Simulation summary

formula; space group; method; result
CaBrCl; P3m1; r2SCAN+rVV10 shifted to the HSE06 gap; "refractive index for 589 nm light polarised normal to the c axis 1.77; c-axis refractive index at 589 nm 1.73"
Y2PtCu3Ga4; P-4m2; r2SCAN; formation enthalpy -0.62 eV/atom
trigonal TiNbAs₂; No. 164; r2SCAN; ρλ product along the least favorable axis 62.4 ×10⁻¹⁶ Ω m²
cubic osmium monosilicide; No. 221; r2SCAN; "number of electrons in occupied 5d states per Os atom 7.3; band center ε_5d − EF of occupied Os states -3.92 eV; number of electrons in occupied 3p states per Si atom 2.6; band center ε_3p − EF of occupied Si states -6.08 eV"